DFT results

DFT-PBEsol run on LaTh3Cr8Si8 in #123 finished: net spin moment = 0.00 μB/atom
DFT-r2SCAN run on LiCoPd2Be2 in #123 finished: net spin moment = 0.00 μB/atom
DFT-r2SCAN run on ilmenite-type CaPbO3 finished: net spin moment = 0.00 μB/atom
DFT-PBEsol run on V4Pd5Cu in #83 finished: net spin moment = 0.00 μB/atom
r²SCAN+rVV10 run on CdGeN2 in #33 finished: net spin moment = 0.00 μB/atom
r²SCAN+U run on NiCoIr2O6 in #47 (remark: the magnetic order is undecided) finished: net spin moment = 0.14 μB/atom
r²SCAN+U run on CuCoScF7 in #14 finished: net spin moment = 0.00 μB/atom
DFT-r2SCAN run on Sc3Sn4B in #13 finished: net spin moment = 0.00 μB/atom
r²SCAN+U run on RbFeO2 in P21 finished: net spin moment = 0.00 μB/atom
r²SCAN+U run on Cd4NiO5 in #12 finished: net spin moment = 0.00 μB/atom
DFT-r2SCAN run on LaHfNbO5 in #29 finished: net spin moment = 0.00 μB/atom
DFT-HSE06 run on ordered Ga0.25Al0.75N in #6 finished: net spin moment = 0.00 μB/atom
DFT-r2SCAN run on AlWO4 in #2 finished: net spin moment = 0.00 μB/atom
DFT-r2SCAN run on YAl(BO3)2 in #176 finished: net spin moment = 0.00 μB/atom
DFT-r2SCAN run on CuGaMoO5 in #29 finished: net spin moment = 0.00 μB/atom
r²SCAN+U run on FeInMoO6 in #4 finished: net spin moment = 0.00 μB/atom
r²SCAN+rVV10 run on ZrSeF2 in P4/nmm finished: net spin moment = 0.00 μB/atom
r²SCAN+rVV10 run on VHBr in #59 finished: net spin moment = 0.00 μB/atom
DFT-r2SCAN run on MgPd in P4/mmm finished: net spin moment = 0.00 μB/atom
r²SCAN+rVV10 run on ScInHfS5 in R-3m finished: net spin moment = 0.00 μB/atom
DFT-r2SCAN run on LaScSiO5 in #2 finished: net spin moment = 0.00 μB/atom
r²SCAN+rVV10 run on Mg3TiSe5 in #164 (remark: the magnetic order is undecided) finished: net spin moment = 0.03 μB/atom
DFT-r2SCAN run on Li16CuTi5Nb2Si8O39(O2) in #1 finished: net spin moment = 0.00 μB/atom
DFT-r2SCAN run on BiCuO2F in P4mm finished: net spin moment = 0.00 μB/atom
r²SCAN+rVV10 run on Na3AcBi2Se6 in #12 finished: net spin moment = 0.00 μB/atom
DFT-r2SCAN run on TaRhCu in #63 finished: net spin moment = 0.00 μB/atom
DFT-r2SCAN run on CaIr2As2 in #139 finished: net spin moment = 0.00 μB/atom
r²SCAN+U run on BaNi2TiO6 in #12 (remark: the magnetic order is undecided) finished: net spin moment = 0.20 μB/atom
DFT-r2SCAN run on CuHfVO5 in #36 finished: net spin moment = 0.00 μB/atom
r²SCAN+rVV10 run on Nb2SeO6 in #71 finished: net spin moment = 0.00 μB/atom
r²SCAN+rVV10 run on MgPdBi2 in #63 finished: net spin moment = 0.00 μB/atom
DFT-r2SCAN run on CeRuB4 in #123 finished: net spin moment = 0.00 μB/atom